Computed values

Formula, Space group, Functional, Remark, top zone-centre optical mode [1/cm]
Sb2SSeI2, Pm, rVV10, without LO-TO splitting, 255
Mo3GeSi5, Imm2, PBEsol, without LO-TO splitting, 431